First-principles data

[r2SCAN meta-GGA] YRhIr₂Ga₄ (space group R3̄m): theoretical VBM–CBM gap = 0.0 eV